crystal  space group  case  lab value  functional  remark  result
Ba2CoAuN2  Pmmm  -  -  AM05  -  calculated electronic band gap 0.00 eV
KAuH2S2  Pm  -  -  DFT-PBEsol  -  average electron effective mass 0.24 mₑ
HgZn5Te6  P3m1  -  -  SevenNet-l3i5 (machine-learned potential)  -  Hill-averaged shear modulus G$_{H}$ 17.50 GPa; modulus of elasticity (Hill average) 46.14 GPa; elastic stiffness constant C$_{11}$ 70.36 GPa; elastic stiffness constant C$_{12}$ 29.84 GPa; elastic stiffness constant C$_{13}$ 25.22 GPa; elastic stiffness constant C$_{33}$ 79.62 GPa
NaRuO$_{3}$  #167  -  -  optB86b-vdW  not the ground state  density of electronic states g(E) within roughly 0.4 eV on either side of the Fermi level 0.734 states/eV per atom; spin polarization near E$_{F}$ 6.82 %; maximum site-projected spin moment 0.410 Bohr magnetons
C6H2Br2N2O  P212121  at 1 GPa  -  HSE12s  -  calculated electronic band gap 2.58 eV
YScO$_{3}$  #62  -2% uniaxial deformation along [001]  -  PET-OMAD-S (machine-learned potential)  -  atomic volume 12.0 Å3/atom
Zr$_{2}$AgNi$_{3}$In$_{2}$  #115  +1.5% uniaxial deformation along [001]  -  DFT-r2SCAN  -  mean lateral strain ε$_{lat}$ -0.622 %
In5As2P2Sb  P1  P1 order with 44% unlike pairs  -  MACE-MPA-0 (machine-learned potential)  -  formation enthalpy -0.20 eV/atom
NbCo$_{2}$Fe  #123  -  -  DFT-HSE06  not the ground state  density of electronic states g(E) within roughly 0.2 eV on either side of the Fermi level 0.376 states/eV per atom; spin polarization near E$_{F}$ -2.68 %; maximum site-projected spin moment 3.208 Bohr magnetons
WCo3  Pm-3n  no spin  -  DFT-HSE06  doubtful: it includes the strain energy of another functional's geometry  energy relative to the ferromagnetically initialized state 658.7 meV per Co atom
BaZn$_{2}$Bi$_{2}$  #164  -  -  DFT-r2SCAN  -  atomic volume 31.2 Å3/atom
Ba$_{2}$N$_{6}$BrF  #6  -  -  DFT-PBEsol  -  atomic volume 18.8 Å3/atom
Ni$_{5}$Cu  #187  -  -  DFT-r2SCAN  -  formation enthalpy 0.05 eV/atom
La$_{4}$PdO$_{7}$  #12  -  -  DFT-PBEsol  -  harmonic mean of the directional hole effective masses 1.872 mₑ
A15 V3Au  Pm-3n  -  -  LAK  -  density of electronic states g(E) within roughly 0.2 eV on either side of the Fermi level 1.442 states/eV per atom
Rh$_{5}$Cu$_{2}$  #71  -1.2% uniaxial deformation along [001]  -  r2SCAN+D3(BJ)-ATM  -  calculated electronic band gap 0.00 eV
Li5HF4  R-3m  +3% biaxial strain in the (0001) plane  -  DFT-PBEsol  -  atomic volume 8.4 Å3/atom
Ru7Rh2Ni  P3m1  -1.5% biaxial strain in the (0001) plane  -  DFT-r2SCAN  -  density of electronic states g(E) within roughly 0.2 eV on either side of the Fermi level 0.932 states/eV per atom; strain energy E$_{s}$ 12.47 meV/atom; average in-plane stress (σ$_{xx}$ + σ$_{yy}$)/2 (tensile > 0) -10.42 GPa
AgC$_{2}$N$_{3}$  #62  (001) biaxial strain, ε = +3%  -  optB86b-vdW  -  calculated lowest direct bandgap 3.751 eV
Ba4PtPd  C2/m  -  -  PET-OMat-S (machine-learned potential)  -  bulk modulus B 12 GPa
InS  #194  at 4 GPa  InS (orthorhombic, Pnnm) at ambient pressure: electron mass = 0.4 m_e  TASK  -  average electron effective mass 0.22 mₑ
Zr2InN  P63/mmc  +1.6% biaxial strain in the (0001) plane  -  DFT-PBEsol  doubtful  strain energy E$_{s}$ 6.178 meV/atom
MgHg5SeTe5  P3m1  -0.75% uniaxial strain along [1-100]  -  PET-OMAD-S+D3(BJ) (machine-learned potential)  -  strain energy E$_{s}$ 0.156 meV/atom; uniaxial stress (tension positive) -0.211 GPa
FeIr$_{4}$Ni$_{2}$Pd  #6  -  -  SevenNet-0 (machine-learned potential)  without LO-TO splitting  maximum zone-center phonon frequency (no LO-TO splitting) 226 1/cm